DFT results

1. ligand dissociation Ti(CH3C(CH3)O)* → Ti* + CH3C(CH3)O* on the mixed Si/Ti-terminated (0001) face of Ti5Si3: harmonic transition-state theory on optB88-vdW//rev-vdW-DF2 (remark: the same calculation in rev-vdW-DF2 missed its lab check on barriers; the program warned about an electronic state) log₁₀(k_−1/s⁻¹), reverse step, per site with θ = 1 for each reacting adsorbate, T = 300 °C 7.3
2. Ge(100)-(2×1), with one Br on each dimer atom, etch step (*Ge)2(*GeBr)GeBr + H2O(g) → (*Ge)2GeBr(OH) + *GeHBr (H2O breaking the Ge-Ge dimer bond), 1.28 nm² cell: HSE06-D3(BJ)//r2SCAN+rVV10 (remark: r2SCAN+rVV10 missed its lab check on barriers) energy barrier from the adsorbed reactants to the transition state 1.89 eV, transition-state energy relative to the separated reactants 1.46 eV, activation energy of the reverse reaction 0.31 eV, overall energy barrier (largest rise from any state to a later one) 1.89 eV
3. layered hexagonal (held flat) AlN with Ti on 8.33% of the cation sites and C on 8.33% of the anion sites, stress-free, one quasi-random Al44Ti4C4N44 cell: r2SCAN+rVV10 mean net Bader charge of Al 2.52 e, mean net Bader charge of Ti 1.97 e, mean net Bader charge of N -2.46 e, mean net Bader charge of C -2.62 e
4. the reaction CHOH* → COH* + H* on Al-terminated D023-ZrAl3(110): optB88-vdW//rev-vdW-DF2 (remark: not checked against measurements) reaction energy relative to isolated adsorbed species, without coadsorbate interactions 0.46 eV
5. disilicon dinitride oxide, lattice O atom given an initial recoil energy, Si2N2O-type structure (a > b > c), 2 Si neighbours, 200 atoms, 0 K, knock-on launched ≈3° from one of its bond directions, towards that neighbour, 3° off the nearest bonded-neighbour direction, 84° to the c axis, 0.1 Å impact parameter with the Si atom 1.6 Å ahead: r2SCAN molecular dynamics (remark: not checked against measurements) stored energy of the relaxed damage for a recoil energy of 51.4 eV 21.15 eV
6. In-Zn-O in the amorphous phase (In:Zn at. ratio 1:5), O atom (bonded to 4 Zn at 1.93 to 2.03 Å), undefected host, quenched structure no. 6: DFT (r2SCAN) (remark: such values missed their lab check; a learned potential made the glass) ¹⁷O quadrupole coupling C_Q (eQV_zz/h) 3.19 MHz, quadrupole asymmetry parameter η 0.54
7. α-Al2O3(0001) (hydroxylated, bridging OH: 15.3 nm⁻²), band of the bend of OH bonded to two Al (mixed with the symmetric Mo-O stretch of O bonded to two Al and Mo; the 3rd highest in wavenumber of 3 such; 2 modes per cell) at the reacting site after the step O-H* + (O)2MoF4* → (O)3MoF3* + HF (earlier: MoF6 binds at O-H and loses F as HF, then the grafted group loses F as HF to another O-H), 1.4 nm² supercell: rev-vdW-DF2 (remark: not checked against measurements; the product may have lower forms) IIR per cell (E ⊥ surface) 66 km/mol
8. β-Si3N4(0001) functionalized with NH2 at 6.0/nm² and NH at 6.0/nm², band of the bend of NH bonded to two Si (the lower in wavenumber of 2 such; 2 modes per cell) at the reacting site before the step N-H* + MoF6 → N-MoF5* + HF, 1.5 nm² supercell: rev-vdW-DF2 (remark: not checked against measurements; other bonds also changed, which the equation doesn't show) IIR per cell (E ⊥ surface) 0.3 km/mol
9. elementary step SiClN(CH3)2(ad) → N(CH3)2(ad) + SiCl(ad) on HfSi(210) terminated by Si atoms (axis order b < c < a): harmonic transition-state theory on RPBE//rev-vdW-DF2 base-10 logarithm of the forward reaction rate constant in s⁻¹ at 200 °C 3.9, base-10 logarithm of the forward reaction rate constant in s⁻¹ at 300 °C 5.6, base-10 logarithm of the forward reaction rate constant in s⁻¹ at 400 °C 6.8, log₁₀(k_−1/s⁻¹), reverse step, per site with θ = 1 for each reacting adsorbate, T = 300 °C 7.5
10. In-Ga-O in the amorphous phase (In:Ga at. ratio 1:5), In atom (bonded to 5 O; 3.21 Å from the defect) at an O vacancy with one H 2.2 Å away (charge -1; as H on metal; the missing O was bonded to 3 Ga; the metals nearest to the vacant site are Ga at 1.5 Å, Ga at 1.6 Å, Ga at 2.2 Å, In at 3.2 Å and Ga at 3.4 Å): LAK on r2SCAN geometries (remark: such values missed their lab check, which had only other elements; a learned potential made the glass; metals trap two of the electrons, and in HSE06 such forms are almost never as stable as charge +1; the sign means little, as η is near 1) ¹¹⁵In NMR quadrupolar coupling parameter C_Q -268 MHz
11. Ir(111) (clean surface), W atom (in C5O5W; bonded to 5 C, and to 3 Ir of the surface) of the adsorbed product of the step W(CO)6 → W(CO)5* + CO*, surface coverage 0.98 nm⁻²: r2SCAN on r2SCAN+rVV10 geometries (remark: the product may have lower forms) initial-state Bader charge of W (no core hole) 1.50 e, Bader charge of W with the core hole (hole charge included) 1.13 e, increase in the adsorbate's Bader electron population with the core hole (an overestimate of the charge transfer) 1.02
12. Zr impurity at the (21-31) twin boundary of hcp Ru, energetically preferred site, 0.93 nm² of boundary area per solute atom: DFT (r2SCAN) nearest Ru neighbor distance of the Zr solute 2.54 Å, Bader charge of solute Zr 1.63 e, Voronoi volume VV of solute Zr 17.3 Å^3
13. clean (101)-oriented anatase-type TiO2 surface, Cl atom (bonded to Hf) of intact adsorbed HfCl4, surface coverage 0.86 nm⁻²: PBEsol ΔSCF on r2SCAN+rVV10 geometries (remark: not checked against measurements) Cl 2p3/2 XPS chemical shift referenced to the Cl atom bonded to Hf in the free HfCl4 molecule -2.63 eV
14. γ-InSe (R3m) doped with Sn on 6.25% of the In sites (1.1×10²¹ cm⁻³), bulk van der Waals crystal, ordered neutral dopants on the site next to 3 Se and 1 In in the layer's upper half along z, lattice fixed at undoped-host r2SCAN+rVV10 values, 3m site, without spin-orbit coupling: HSE06 on r2SCAN+rVV10 geometries (remark: not checked against measurements; another form is close in energy, and other methods may prefer it; unreliable, as the coarse k-mesh may polarize the carriers falsely; its carriers are neither clearly free nor bound) exchange splitting of the valence band maximum (minority minus majority spin) 0.019 eV
15. intermediate in the gas-phase ligand metathesis Ru(CH3)2Cl2 + Al(CH3)3 → Ru(CH3)3Cl + Al(CH3)2Cl, spin multiplicity 3, containing both old and new bonds: ωB97M-V//ωB97X-D3(BJ) (remark: not checked against measurements) ΔH_298 with respect to the isolated reactants -90.9 kJ/mol
16. diffusion of Cl atoms along the Σ5 (310) symmetric tilt grain boundary ([001] tilt axis) in bcc W: DFT (r2SCAN) (remark: this method missed its lab check) activation enthalpy of diffusion in the [001] direction, including any defect formation enthalpy 1.33 eV, activation enthalpy of diffusion in the [1-30] direction, including any defect formation enthalpy 1.33 eV, activation energy difference relative to bulk diffusion, along the easiest direction -2.65 eV, activation energy in the easiest direction minus the bulk value, plus the segregation energy -4.83 eV
17. aluminum nitride, Na_Al center, charge +1, spin 3/2, about C3v symmetry, nucleus: N with 3 Al at 1.88 to 1.91 Å and 1 Na at 2.19 Å, with the most spin, mean of 3 alike: hybrid DFT (HSE06) ¹⁴N A-tensor eigenvalue of smallest magnitude -5.17 MHz, ¹⁴N HFC principal value Aii (second largest in magnitude) -5.19 MHz, ¹⁴N hyperfine A-tensor eigenvalue with the largest absolute value 29.1 MHz, core-polarization contribution to the ¹⁴N isotropic hyperfine coupling constant -11.4 MHz
18. underdense amorphous InGaZnO4 of density 4.75 g/cm³, O atom (neighbours Zn at 1.89 Å (which has 4 O), Zn at 1.92 Å (4 O), In at 2.03 Å (6 O)), defect-free quenched configuration #7, spectral broadening 1 eV, measured ZnO peak used as the energy calibration standard: r2SCAN with a full core hole (remark: such values missed their lab check; a learned potential made the glass) rising-edge energy at 0.25 Mb in the O K-edge absorption spectrum 531.38 eV, centroid energy of the O K-edge absorption spectrum between 528 and 548 eV 538.51 eV, 1st peak energy in O K-XANES (of 2 peaks) 535.5 eV, absorption peak position E_peak at the O K edge (peak 2 of 2) 546.2 eV
19. rock salt ZnO with Co on 16.7% of the cation sites, stress-free, one quasi-random Zn40Co8O48 cell: DFT (LDA) (remark: the same calculation in r2SCAN+rVV10 missed its lab check; a structure has almost no gap, so the k-mesh may be too coarse) energy difference from the wurtzite phase, E − E_wurtzite 166.0 meV per formula unit
20. oxidative attack of aqueous HO2⁻ on the Si–Ge bond of the SiH2(GeH3)–GeH3 cluster model of SiGe, no further explicit waters, etchant at 1 mol/L, an alternative to the lowest path found, multistep oxidation: ωB97M-V/SMD//B3LYP-D4 (remark: this method missed its lab check; rough, as a constrained structure stands in for a saddle; with so few waters the barrier may be far off; ωB97M-V's barriers for Ge and SiGe are far above those from measured etch rates) ΔG‡(25 °C, largest rise from reactants or any earlier minimum) 45.0 kJ/mol
21. first intermediate in the aqueous cleavage of the Si-Si bond of SiH2-SiH2 in the ring SiH2(SiH2)5 (a cluster model of amorphous silicon) by HF2⁻, 3 further explicit waters, etchant at 1 mol/L, associative path; at this point: adduct: B3LYP-D4/C-PCM internuclear distance of the scissile Si–Si bond to the leaving group 2.478 Å, length of the new Si-F bond 1.887 Å, bond angle between the newly attached and departing groups 177 °
22. o-hafnium oxide (Pca21), La_Hf center, charge +1, spin 1, about C1 symmetry, nucleus: Hf with 7 O at 2.03 to 2.26 Å, 8.28 Å from the atom with the most spin: PBEsol on HSE06 geometries (remark: a lower, rearranged state exists; the defect's images may have set the spin's place; the electron may be partly the host's own; the isotropic part lacks core polarization) ¹⁷⁷Hf Fermi contact hyperfine interaction 2.98 MHz, dipolar ¹⁷⁷Hf hyperfine coupling constant T (A∥ = a_iso + 2T) 2.66 MHz
23. wurtzite CdSe (P63mc) with Cl on 1.39% of the Se sites (2.4×10²⁰ cm⁻³), periodic array of neutral dopants, at the undoped r2SCAN+rVV10 lattice, no spin-orbit coupling: TASK on r2SCAN geometries (remark: the same calculation in HSE06 missed its lab check) shift of the absorption onset to higher energy on filling the rigid bands of the undoped host with as many electrons 0.776 eV, electron optical mass (pristine host, rigid-band model, same carrier concentration) 0.275 m₀, unscreened plasma energy of the undoped host in the rigid-band approximation at the same electron concentration 1.11 eV
24. one Ru adatom on monolayer WSe2 stretched biaxially by 3%: rev-vdW-DF2 (remark: the same calculation in r2SCAN+rVV10 missed its lab check on metal adatoms) adsorption energy referenced to the isolated gas-phase atom (negative if bound) -2.691 eV
25. zinc-blende ZnS (F-43m), P_S center, charge 0, D2d but nearly Td symmetry: PBEsol at r2SCAN's lattice (remark: the cell may be too small; may depend on the cell's size and k-points) interatomic distance d_P–Zn from the defect P, averaged over 4 adjacent Zn atoms 2.308 Å
26. N at the coincidence interface of Cu(111) with Ta-terminated rock-salt TaN(111), one solute atom per 0.72 nm², matched at 13:9 surface cells, rotated by 13.9°, TaN strained by -2.3% and -2.3%: DFT (r2SCAN) (remark: not checked against measurements; an idealized interface, with no sites tried inside the TaN; the partner has distorted; the conductor would break within itself first) free surface segregation energy, bulk Cu interstitial site → Cu fracture surface (negative when surface-bound) -0.65 eV
27. molybdenum (Im-3m), cleavage along a (100) plane doped with Be at Mo sites, beryllium sheet concentration 2.52/nm², equivalent to 1 in every 4 primitive planar cells, neutral supercell, split at an interlayer distance of 1.58 Å: DFT (r2SCAN) (remark: r2SCAN probably overstates the clean faces' magnetism) largest site magnetic moment with the two halves pulled rigidly apart by 2.2 Å 0.90 μB, maximum atomic moment m_max in the large-separation limit of rigid cleavage 1.10 μB
28. V_In near the Al2O3/In0.5Ga0.5As(001) interface (As-terminated In0.5Ga0.5As), interface 2 (lower, As-terminated In0.5Ga0.5As (001) vs Al2O3), 2.3 Å into In0.5Ga0.5As, site with 4 As bonds: DFT (r2SCAN) (remark: one site in one model; the defect moves or rebonds away from this site; includes a wider rearrangement of the stack; the same calculation in HSE06 missed its lab check) effective electron correlation energy, U_eff, of the defect in charge state -1 -0.20 eV, effective electron correlation energy, U_eff, of the defect in charge state -2 0.48 eV
29. In-Zn-O in the amorphous phase (In:Zn at. ratio 1:2), O atom (bonded to 1 In and 3 Zn; 3.07 Å from the defect) at an O vacancy (charge +2; the missing O was bonded to 2 In and 2 Zn; nearest metals In at 2.4 Å, Zn at 2.5 Å, Zn at 2.7 Å, In at 2.8 Å and Zn at 2.9 Å): DFT (r2SCAN) (remark: not checked against measurements; a learned potential made the glass; includes a lasting rearrangement of the glass; without the cell's charged background, about 0.2 eV higher per unit of positive charge; with the core hole its sign may differ) ΔEB(O 1s, initial state) with respect to the pristine-film O average -0.27 eV, change in the atom's initial-state O 1s binding energy on introducing the defect 0.02 eV
30. amorphous In-Ga-Zn oxide (In:Ga:Zn = 5:1:6), Zn atom (bonded to 4 O; 2.45 Å from the defect) at interstitial H (charge -1; as a hydroxyl; nearest metals Zn at 2.4 Å, In at 2.4 Å, Zn at 2.4 Å, In at 2.5 Å and Zn at 2.9 Å): HSE06 on r2SCAN geometries (remark: such values missed their lab check; a learned potential made the glass; the structure isn't a minimum in HSE06; it may ionize in a larger cell; metals trap two of the electrons, and in HSE06 such forms are almost never as stable as charge +1) zinc-67 quadrupolar coupling C_Q 27.8 MHz
31. bulk diffusion of Sn in Rh: RPBE (remark: the same calculation in r2SCAN missed its lab check) Ea (diffusion, incl. any defect formation) 3.17 eV
32. A-lanthanum oxide, N_O–H_i, charge +1, spin 1/2, on the O site with 6 La at a mean 2.73 Å, about C1 symmetry, nucleus: La with 6 O at 2.31 to 2.79 Å and 1 N at 2.80 Å, 2.8 Å from the atom with the most spin: DD-PBE0 on HSE06 geometries (remark: this charge is never the stable one) atomic spin population (Voronoi partitioning) 0.007 electrons